| Compound | Space group | Case | Theory | Remark | Result |
|---|---|---|---|---|---|
| Mo₂N | I4₁/amd | solute Ti atoms, Δμi ≤ 0 and vacancy E_f ≥ 0 as the only bounds on the rich limits, no limits from other compounds | optB86b-vdW on r2SCAN geometries | not checked against measurements; the host's order may not be its lowest; the perfect host can distort, which makes this less sure; a lower, rearranged form of the interstitial may be missing; this route is in doubt | activation energy for interstitial diffusion at equilibrium under Mo-rich conditions, referenced to the most stable site 7.34 eV; activation energy for interstitial diffusion at equilibrium under N-rich conditions, referenced to the most stable site 7.59 eV |
| zinc-blende Si₀.₅Ge₀.₅ | F4̄3m | Ge interstitial, an ordered alloy, charge +2, atom: Si with 5 Ge at 2.40 to 2.53 Å, 2.5 Å from the defect | r2SCAN ΔSCF | such values missed their lab check; one k-point can split like atoms by about 0.3 eV; the frozen core may make Si's shifts 10 to 20% too large; less sure, as charge may have moved towards the hole | Si 2p core-level shift relative to the perfect crystal 0.82 eV; final-state term of the Si 2p CLS (referenced to the defect-free bulk) -0.09 eV |
| SiC | F-43m | cleavage on the (111) plane, cut between atomic planes 1.89 Å apart, with Si outermost on one side and C on the other | r2SCAN+rVV10 on r2SCAN geometries | not checked against measurements | ideal cleavage strength (rigid separation, estimated at the opening where the r2SCAN stress peaks) 58.6 GPa |
| corundum (Al₂O₃) | - | As incorporated on the Al sublattice, defect charge q = 0, n_def = 1 × 10^20 cm^-3, orientation-averaged | PBEsol (partly with r2SCAN force constants) + T-matrix and Boltzmann transport | the same calculation in r2SCAN missed its lab check | decrease in the lattice contribution to the thermal conductivity at 300 K 23 %; defect-induced thermal resistivity at 300 K 8.4 m K/kW |
| the gas-phase dissociative electron attachment e⁻ + ZrF2Cl2 → ZrFCl2⁻ + F | - | - | r2SCAN-D4//ωB97X-D3(BJ) | not checked against measurements; a ground state's spin is unsure | 0 K thermochemical limit for the reaction 5.54 eV |
| tetragonal PbTiO₃(001) thin film (space group P4mm) with platinum (001) top and bottom electrodes shorted together | - | 17 cation planes thick, ending in PbO, fcc Pt strained to fit the film, single domain, with Ba in place of all the outermost cations at its top interface | RPBE on r2SCAN+rVV10 geometries | not checked against measurements; carriers spilled into the film in r2SCAN+rVV10, so barriers and fields reflect a pinned band edge, not the interface; an interface reacted | difference in average electron barrier height of the two interfaces (polarization up minus down) -0.61 eV |
| the reaction O2* → 2 O* on Ir(111) precovered with 1.2 (MeCp) per nm² | - | 1.61 nm² cell | rev-vdW-DF2 | this method missed its lab check on clean surfaces' barriers; the clean surface's cell may differ in width | change in transition-state energy from the clean surface, with both energies relative to the gas -0.18 eV |
| amorphous SiO2 with 4.1 OH per nm² | - | band of the antisymmetric C-H stretch of CH3 bonded to N (the 3rd highest in wavenumber of 3 such; 2 modes per cell) at the reacting site after the step O-H* + O-Hf(C5H5)(NMe2)2* → (O)2Hf(C5H5)(NMe2)* + HNMe2 (earlier: HfCp(NMe2)3 binds at O-H and loses NMe2 as HNMe2), 1.5 nm² cell | r2SCAN+rVV10 | such values missed their lab check in r2SCAN+rVV10; one small patch, and a learned potential made the glass; the product may have lower forms | lower end of the band's harmonic frequency range 3012 cm-1; highest harmonic frequency in the band 3019 cm-1 |
| hydroxylated monoclinic ZrO2(-111), with 4.5 bridging OH per nm², carrying the product of O-H* + RuO4 → O-RuO3(OH)* | - | H2 adsorbed, 1.33 nm² cell | HSE06-D3(BJ)//r2SCAN+rVV10 | not checked against measurements | adsorption energy of the intact molecule, negative when bound -0.11 eV |
| the aqueous cleavage of the Si-Ge bond of SiH(GeH3)(SiH3)-GeH3 (a cluster model of SiGe) by F⁻ | - | 3 further explicit waters, etchant at 1 mol/L, an alternative to the lowest path found, associative path | LC-ωPBE-D3(BJ)/SMD//B3LYP-D4 | this method missed its lab check; rough, as a constrained structure stands in for a saddle; ωB97M-V's barriers for Ge and SiGe are far above those from measured etch rates | largest free energy barrier at 25 °C measured from the reactants or any preceding minimum 116.4 kJ mol⁻¹ |
| a-Y₂O₃/a-SiO₂ stack | - | Si atom (bonded to 4 O at 1.60 to 1.61 Å; 5.7 Å into the amorphous SiO2 from the interface) in a stack | r2SCAN ΔSCF on HSE06 geometries | atoms' shifts narrowly missed their lab check; one small model of the interface; the frozen core made Si's shifts 12% too large in test molecules | Si 2p chemical shift from the average binding energy in the bulk-like region of the amorphous SiO₂ -0.17 eV |
| 4H-SiC (P63mc) with a substitutional As concentration of 1.3×10²¹/cm³ (2.78% of Si lattice sites) | - | ordered array of neutral impurities on quasi-cubic (k) sites, 4 nearest-neighbor C, pure host's r2SCAN lattice, local symmetry 3m, spin-orbit coupling neglected | LAK on r2SCAN geometries | the same calculation in HSE06 missed its lab check; another form is close in energy, and other methods may prefer it | computed host band gap change from the same number of free electrons alone (jellium countercharge, no dopant atoms) -0.034 eV; optical effective mass for the same electron doping modelled by a uniform neutralising background instead of dopants 0.454 mₑ; unscreened ħω_p (undoped host, same electron count, jellium background) 2.02 eV |
| SiH₂Br/TaSi₂(101̄2) (Si-terminated) | - | - | optB88-vdW//rev-vdW-DF2 | the same calculation in rev-vdW-DF2 missed its lab check | formation energy referenced to gas-phase SiH₄, HBr and H₂ -1.63 eV |
| Hf replacing In, plus added H, near the interface of an amorphous HfO₂ layer on amorphous In₂O₃ | - | depth in a-In₂O₃ = 3.0 Å, relative to interface 1 | r²SCAN | one site in one model; this method missed its lab check | O–H bond length in charge state +4 1.009 angstrom; harmonic O-H stretching-mode wavenumber (q = +4) 2871 cm-1; harmonic O–D stretching frequency, charge state +4 2090 cm-1 |
| dissociation of adsorbed SiHBr into SiBr* and H* on Si-terminated C54 TiSi₂(111) | - | - | r2SCAN+rVV10//rev-vdW-DF2 | the same calculation in rev-vdW-DF2 missed its lab check | barrier height from the adsorbed reactant to the transition state 0.64 eV |
| pseudomorphic Al film on Mg(0001) | - | - | r2SCAN+rVV10 | this method missed its lab check on wetting | film growth energy per atom for ML 1 with unstrained bulk metal as the reference (negative sign = wetting) 0.46 eV; energy cost per atom of growing monolayer 2 from strain-free bulk metal 0.17 eV; energy cost per atom of growing monolayer 3 from strain-free bulk metal 0.14 eV; Δγ = (EML/sub − E_sub − N E_bulk)/A 0.85 J/m2; energy released per atom on forming the first monolayer from free gas-phase atoms (positive if exothermic) 3.28 eV; energy of the substrate-capped first monolayer relative to the uncapped overlayer, per film atom -0.25 eV |